Task: estimate the PBE0 result for LiCa6LaTi8O24 in Pm.
Answer: volume per atom 11.2 Å³/atom

Task: estimate the DFT (r2SCAN) result for Ir10BeZn9 in Cm.
Answer: ΔHf -0.24 eV per atom

Task: estimate the DFT (r2SCAN) result for the (110) surface of Ac in Fm-3m.
Answer: surface energy 0.68 J/m²

Task: estimate the DFT (r2SCAN) result for K2Mo6N9 in P-62m.
Answer: bulk elastic modulus 171 GPa

Q: What does hybrid DFT (HSE06) give for Li3Al3Sb2Te2Br2 in P-4m2?
A: The calculated band gap Eg is 2.17 eV.

Task: estimate the r2SCAN+rVV10 result for luzonite-type In3GaAs4 in P-43m.
Answer: volume per atom 26.6 Å³/atom

Q: What does r2SCAN+rVV10 give for Bi3InTe6 in R3m?
A: The calculated band gap Eg is 0.27 eV.

Task: estimate the DFT (r2SCAN) result for Pt3In2 in Pnma.
Answer: G 53 GPa and Young's modulus of elasticity 143 GPa